First-principles data

- Si0.5Ge0.5 (100) (2×1) dimer-reconstructed surface, one H per dimer atom, partly Cl-substituted (6.5 Cl/nm² in place of H), recoil ejection of GeCl from the surface, outward-normal kick to the whole GeCl group, 2 Ge-Ge and 1 Ge-Si bonds to the surface, Ge 2.05 Å below the highest atom, 1.22 nm² cell, 0 K, one trajectory, 7.012 eV recoil: r2SCAN molecular dynamics E_kin,⊥(GeCl) at t = 15.48 fs 6.16 eV, E_kin,⊥(GeCl) at t = 31.79 fs 4.41 eV, E_kin,⊥(GeCl) at t = 50.4 fs 2.99 eV, E_kin,⊥(GeCl) at t = 76.49 fs 2.15 eV, E_kin,⊥(GeCl) at t = 100.34 fs 1.70 eV, E_kin,⊥(GeCl) at t = 132.13 fs 1.21 eV
- a-InGaZnO (In:Ga:Zn = 1:1:4), Zn atom (bonded to 4 O; to 5 O without the defect; 2.74 Å from the defect) at an O vacancy holding one H (charge +1; as H on metal; the missing O was bonded to 2 Ga and 2 Zn; nearest metals Ga at 1.8 Å, Ga at 1.9 Å, Zn at 2.5 Å, Zn at 2.7 Å and Zn at 3.3 Å): r2SCAN meta-GGA (remark: such values missed their lab check; a learned potential made the glass; includes a lasting rearrangement of the glass) ⁶⁷Zn quadrupole coupling constant (C_Q) 20.8 MHz, η (EFG) 0.74
- gaseous HfCl(OMe)3, name: chlorotrimethoxohafnium: binary-encounter-Bethe (BEB) theory on G0W0 levels//ωB97X-D3(BJ) (remark: not checked against measurements) total ionisation cross section σ_ion for 12 eV electrons 0.622 Å², total ionisation cross section σ_ion for 15 eV electrons 2.93 Å², total ionisation cross section σ_ion for 20 eV electrons 7.71 Å², total ionisation cross section σ_ion for 30 eV electrons 14.6 Å², total ionisation cross section σ_ion for 50 eV electrons 20.6 Å², total ionisation cross section σ_ion for 70 eV electrons 22.2 Å²
- the reaction Me-amd* → CH3NC(CH3)NCH2* + H* on Ru(10-15) precovered with 23.6 B per nm², 1.35 nm² cell, Me-amd: N,N'-dimethylacetamidinate: optB88-vdW//rev-vdW-DF2 (remark: the same calculation in rev-vdW-DF2 missed its lab check on clean surfaces' barriers; the surface itself rearranges; the barrier may be far too high, as the path may not begin at the reactant's lowest pose; the search may have missed a lower arrangement of the layer; the barrier may be too low, as DFT didn't follow the whole path) reverse barrier referenced to the products adsorbed separately 2.22 eV
- OH-terminated anatase TiO2(001) with 4.7 terminal OH groups per nm², reaction O-H* + GaMe3 → O-GaMe2* + CH4 (first ligand exchange), 1.28 nm² surface cell: transition-state theory on r2SCAN+rVV10 (remark: this method missed its lab check on barriers) base-10 logarithm of the rate constant (s⁻¹) at 400 °C, with the adsorbed state as the initial state 9.5
- gaseous MoO2Cl2(py), name: dichlorodioxo(pyridine)molybdenum: G0W0@ωB97X-D3(BJ)//ωB97X-D3(BJ) (remark: not checked against measurements) binding energy of occupied level 19, counted from the highest, with levels of like energy grouped 17.2 eV, binding energy of occupied level 20, counted from the highest, with levels of like energy grouped 17.4 eV, binding energy of occupied level 21, counted from the highest, with levels of like energy grouped 18.9 eV, binding energy of occupied level 22, counted from the highest, with levels of like energy grouped 21.7 eV, binding energy of occupied level 23, counted from the highest, with levels of like energy grouped 24.2 eV, binding energy of occupied level 24, counted from the highest, with levels of like energy grouped 25.4 eV
- post-reaction complex of the ligand exchange RuF5 + SiCl4 → RuClF4 + SiCl3F in the gas phase, on the quartet potential energy surface: r2SCAN-D4//ωB97X-D3(BJ) (remark: not checked against measurements) 298 K enthalpy referenced to the isolated reactants -158.4 kJ mol⁻¹
- c-boron nitride, C_B–Mg_B complex, charge +1, spin 1/2, about Cs symmetry, nucleus: Mg with 4 N at 1.83 to 1.85 Å, part of the defect, 1.85 Å from the atom with the most spin: r2SCAN on HSE06 geometries (remark: the isotropic part lacks core polarization) ²⁵Mg Fermi contact term a_iso 4.67 MHz, b(²⁵Mg) = (A∥ − a)/2 -2.92 MHz
- low quartz (silica), S_O–F_i complex, charge 0, spin 1/2, about C1 symmetry, nucleus: O with 2 Si at 1.61 to 1.62 Å, 2.88 Å from the atom with the most spin: HSE06 hybrid DFT site-projected net spin of p character (PAW sphere) 0.016 electrons
- amorphous In-Zn oxide (In:Zn = 5:1), Zn atom (bonded to 4 O; 3.38 Å from the defect) at interstitial H (charge -1; as H on metal; nearest metals In at 1.7 Å, In at 1.8 Å, In at 2.7 Å, Zn at 3.4 Å and Zn at 3.6 Å): LAK on r2SCAN geometries (remark: such values missed their lab check; a learned potential made the glass; usually not the lowest form at this charge) ⁶⁷Zn quadrupole coupling constant (C_Q) 18.2 MHz
- reaction Al(N(CH3)2)3* → Al(N(CH3)2)2* + N(CH3)2* on Al/Sc-terminated Al3Sc(111) precovered with 3.4 N(CH3)2 per nm², surface cell area 2.03 nm²: harmonic transition-state theory on r2SCAN+rVV10//rev-vdW-DF2 (remark: the same calculation in rev-vdW-DF2 missed its lab check on clean surfaces' barriers; the layer rearranges into a higher form than its reference, and a lower one may exist; may be too fast, as any rise to the separated fragments isn't counted) lg(k_fwd/s⁻¹) at 200 °C 3.3, lg(k_fwd/s⁻¹) at 300 °C 4.4, lg(k_fwd/s⁻¹) at 400 °C 5.1
- nickel monoaluminide (NiAl) (#221), randomly distributed Mg_Al substitutional defects, defect-to-lattice-site ratio 11.8:100, corresponding to 24% of the aluminum positions: DFT (PBEsol) d_min(Mg–Mg) 2.82 Å, d_min(Mg–Al) 2.83 Å, d_min(Mg–Ni) 2.46 Å, d_min(Al–Al) 2.83 Å, d_min(Al–Ni) 2.38 Å, d_min(Ni–Ni) 2.64 Å
- 2H-WS2 (P63/mmc), interstitial H, net spin 1 μB at charge 0 and 0 μB at charge -1: DD-r2SCAN + one-dimensional multiphonon theory with HSE06 coupling (remark: from an extrapolated curve; such values missed their lab check badly, and real capture can be far faster) σn(T = 300 K) for direct multiphonon capture of an electron at a defect of charge 0 6.1e-16 cm²
- GaN(10-10) (clean surface), surface Ga atom (bonded to 3 N, and to F of the adsorbate; 0.2 Å above the adsorbate-free surface's top heavy atom; one of 3 alike) beside reacted NF3 (split into N2 (with N from the slab, on Ga) and 3 × F (on Ga)), areal coverage of 1.01 per square nanometer: r2SCAN ΔSCF on r2SCAN+rVV10 geometries (remark: its lab check passed, but had no case like this; its calibration, in a metal, may not carry over; other products may be lower) Ga 2p3/2 binding energy (referenced to the vacuum level of the adsorbate-free surface, calibrated to one measured line) 1122.39 eV
- fluorinated β-Ga2O3(010), with 11.6 F per nm², ligand transfer F* + AlCl2(CH3) → Cl* + AlFCl(CH3), which hands Cl to a top Ga atom (originally bonded to 3 F and 2 O), 1.37 nm² cell: r2SCAN+rVV10 (remark: not checked against measurements; the surface is metastable, as it has a lower form) energy of the lowest-energy bound state located relative to the separated reactants -3.31 eV, reaction energy from the most strongly bound state found to the separated products 2.68 eV
- an extra W atom in amorphous HfAl2O5, Fermi level at mid-gap: r2SCAN+rVV10 on r2SCAN geometries (remark: not checked against measurements; a learned potential made the glass; a higher charge may be more stable) most stable charge state 4 e